Calculated properties

r²SCAN predicts that Ca2Au6Si [Fm-3m] has an absorptive part of the interband relative permittivity at 3 eV of 4.4 and an absorptive part of the interband relative permittivity at 5 eV of 4.3.
r2SCAN+rVV10 predicts that NiPdS4 [C2/c] has an absorptive part of the interband relative permittivity at 3 eV of 12 and an absorptive part of the interband relative permittivity at 5 eV of 5.0.
r²SCAN predicts that intermetallic Dy4CrGa12 [Im-3m] has an absorptive part of the interband relative permittivity at 0.5 eV of 113, an absorptive part of the interband relative permittivity at 0.75 eV of 68, an absorptive part of the interband relative permittivity at 1 eV of 46, an absorptive part of the interband relative permittivity at 1.25 eV of 40, an absorptive part of the interband relative permittivity at 1.5 eV of 36 and an absorptive part of the interband relative permittivity at 2 eV of 25.
r²SCAN gives thulium cobalt boride (TmCo3B2) [P6/mmm] an absorptive part of the interband relative permittivity at 3 eV of 13 and an absorptive part of the interband relative permittivity at 5 eV of 7.5.
r²SCAN gives intermetallic Ba2CuAg [Amm2] an absorptive part of the interband relative permittivity at 3 eV of 6.7 and an absorptive part of the interband relative permittivity at 5 eV of 2.3.
r²SCAN predicts that intermetallic CaV2Al20 [Fd-3m] has an absorptive part of the interband relative permittivity at 0.5 eV of 107, an absorptive part of the interband relative permittivity at 0.75 eV of 111, an absorptive part of the interband relative permittivity at 1 eV of 102, an absorptive part of the interband relative permittivity at 1.25 eV of 63, an absorptive part of the interband relative permittivity at 1.5 eV of 49 and an absorptive part of the interband relative permittivity at 2 eV of 32.
r²SCAN gives intermetallic MoCr4Pt [F-43m] an absorptive part of the interband relative permittivity at 3 eV of 25 and an absorptive part of the interband relative permittivity at 5 eV of 13.
r²SCAN gives intermetallic Mg2Ni3Zn [P63/mmc] an absorptive part of the interband relative permittivity at 3 eV of 11 and an absorptive part of the interband relative permittivity at 5 eV of 4.7.
r²SCAN gives intermetallic LaMg2AuGa [I4mm] an absorptive part of the interband relative permittivity at 0.5 eV of 65, an absorptive part of the interband relative permittivity at 0.75 eV of 45, an absorptive part of the interband relative permittivity at 1 eV of 32, an absorptive part of the interband relative permittivity at 1.25 eV of 28, an absorptive part of the interband relative permittivity at 1.5 eV of 27 and an absorptive part of the interband relative permittivity at 2 eV of 17.
r²SCAN gives LaNbSn3 [P63/mmc] an absorptive part of the interband relative permittivity at 3 eV of 18 and an absorptive part of the interband relative permittivity at 5 eV of 10.
r²SCAN gives intermetallic Mg3Au4Zn [P4/mmm] an absorptive part of the interband relative permittivity at 0.5 eV of 66, an absorptive part of the interband relative permittivity at 0.75 eV of 28, an absorptive part of the interband relative permittivity at 1 eV of 22, an absorptive part of the interband relative permittivity at 1.25 eV of 25, an absorptive part of the interband relative permittivity at 1.5 eV of 32 and an absorptive part of the interband relative permittivity at 2 eV of 14.
r²SCAN gives erbium rhodium silicide (ErRh3Si2) [Imma] an absorptive part of the interband relative permittivity at 0.5 eV of 38, an absorptive part of the interband relative permittivity at 0.75 eV of 44, an absorptive part of the interband relative permittivity at 1 eV of 37, an absorptive part of the interband relative permittivity at 1.25 eV of 27, an absorptive part of the interband relative permittivity at 1.5 eV of 23 and an absorptive part of the interband relative permittivity at 2 eV of 22.